| crystal | symmetry | theory | result |
|---|---|---|---|
| In₆Pd | P4/mmm | r²SCAN | electric field gradient Vzz at Pd -0.94 ×10²¹ V/m²; ηQ(Pd) 0.00; magnitude of CQ(Pd) 14.9 MHz; highest nuclear quadrupole resonance frequency of palladium 4.48 MHz |
| Ta₃NpRb₂O₁₂ | R3̄m | r²SCAN | electric field gradient Vzz at Ta 29.3 ×10²¹ V/m²; ηQ(Ta) 0.02; magnitude of CQ(Ta) 2245 MHz; highest nuclear quadrupole resonance frequency of tantalum 481 MHz |